Computed values

orthorhombic SSe<sub>4</sub>TeZn<sub>6</sub> (space group #21)
functional: PET-MAD-S 1.6 (machine-learned potential)
formation energy: -0.8 eV/atom

orthorhombic ordered Ta<sub>0.25</sub>Nb<sub>0.75</sub>S<sub>2</sub> (space group #44)
functional: r2SCAN+D3(BJ)
formation energy: -1.3 eV/atom

monoclinic GaIn<sub>2</sub>N<sub>3</sub> (space group #9)
functional: WC
remark: doubtful: it includes the strain energy of another functional's geometry
formation energy: -0.1 eV/atom

trigonal Cl<sub>2</sub>Lu<sub>2</sub>Sn (space group #164)
functional: PET-OMAD-S (machine-learned potential)
remark: doubtful: it includes the strain energy of another functional's geometry
formation energy: -1.4 eV/atom

monoclinic ordered Cd<sub>0.8</sub>Hg<sub>0.2</sub>Se<sub>0.2</sub>Te<sub>0.8</sub> (space group #8)
functional: LDA
formation energy: -0.4 eV/atom

orthorhombic IrOTi<sub>3</sub> (space group #63)
functional: SevenNet-0 (machine-learned potential)
remark: doubtful: it relaxed to a cell whose proportions differ from the given one's by over 8%
formation energy: -1.3 eV/atom

cubic O<sub>3</sub>Se<sub>5</sub>Zn<sub>4</sub> (space group #215)
functional: MACE-MPA-0 (machine-learned potential)
formation energy: 0.0 eV/atom

tetragonal CuLa<sub>4</sub>Zn (space group #123)
functional: WC
remark: doubtful: it includes the strain energy of another functional's geometry
formation energy: 0.0 eV/atom

NaLiTa2S4 (space group P-3m1)
functional: r2SCAN
formation energy: -1.4 eV/atom

monoclinic Ga<sub>3</sub>In<sub>3</sub>P<sub>4</sub>Sb<sub>2</sub> (space group #8)
functional: r2SCAN
formation energy: -0.3 eV/atom

orthorhombic Ag<sub>5</sub>Cu (space group #38)
functional: vdW-DF2
remark: doubtful: it includes the strain energy of another functional's geometry
formation energy: 0.2 eV/atom

triclinic STe<sub>5</sub> (space group #1)
functional: rVV10
formation energy: 0.0 eV/atom

V2MoMn (space group Pmma)
functional: r2SCAN+rVV10
formation energy: -0.1 eV/atom

monoclinic AlAsGa<sub>2</sub>S<sub>3</sub> (space group #8)
functional: LDA
remark: doubtful: it includes the strain energy of another functional's geometry
formation energy: -0.7 eV/atom

tetragonal Ge<sub>2</sub>Ni<sub>2</sub>PtRh (space group #99)
functional: r2SCAN
formation energy: -0.4 eV/atom

tetragonal NbO<sub>8</sub>VY<sub>2</sub> (space group #119)
functional: PBEsol
formation energy: -3.2 eV/atom

tetragonal CHf<sub>2</sub>N (space group #141)
functional: rev-vdW-DF2
remark: doubtful: it includes the strain energy of another functional's geometry
formation energy: -1.7 eV/atom

FeCoNi3 (space group R3m)
functional: PET-OMat-S (machine-learned potential)
formation energy: 0.0 eV/atom

CsK3Ta3BiO12 (space group R-3m)
functional: MACE-MPA-0 (machine-learned potential)
formation energy: -2.4 eV/atom

orthorhombic Hf<sub>2</sub>PtSi<sub>3</sub> (space group #69)
functional: HSE06
remark: doubtful: it includes the strain energy of another functional's geometry
formation energy: -0.8 eV/atom

orthorhombic Au<sub>3</sub>Mg<sub>8</sub>Sn<sub>2</sub> (space group #65)
functional: PBEsol
formation energy: -0.3 eV/atom

Zr5MnSb2 (space group I4/mcm)
functional: PBEsol
formation energy: -0.6 eV/atom

Ba3SiO (space group I4/mcm)
functional: PBEsol
formation energy: -1.3 eV/atom

cubic Pt<sub>2</sub>Sc<sub>2</sub>Se<sub>7</sub> (space group #227)
functional: mBEEF
remark: doubtful: it includes the strain energy of another functional's geometry
formation energy: -0.9 eV/atom

hexagonal AsC<sub>2</sub>Hf<sub>4</sub>S (space group #187)
functional: PBEsol
formation energy: -1.2 eV/atom

hexagonal CoSe<sub>2</sub>Ti<sub>3</sub>Zr<sub>3</sub> (space group #189)
functional: r2SCAN+rVV10
formation energy: -0.8 eV/atom

monoclinic AsMo<sub>2</sub>P<sub>2</sub> (space group #8)
functional: PET-OMat-S (machine-learned potential)
formation energy: -0.4 eV/atom

triclinic AgAu<sub>10</sub>Ir (space group #2)
functional: HSE06
formation energy: 0.1 eV/atom

hexagonal PtSSc<sub>6</sub>Se (space group #174)
functional: HSE06
formation energy: -1.1 eV/atom

Zn2SnPbAs2Sb2 (space group C2)
functional: r2SCAN+D3(BJ)
remark: doubtful: it includes the strain energy of another functional's geometry
formation energy: -0.1 eV/atom

tetragonal ordered Sn<sub>0.25</sub>Ge<sub>0.5</sub>Si<sub>0.25</sub>C (space group #82)
functional: PBEsol
formation energy: 0.3 eV/atom

monoclinic CuF<sub>4</sub>Pb (space group #12)
functional: r2SCAN
remark: doubtful: it includes the strain energy of another functional's geometry
formation energy: -2.2 eV/atom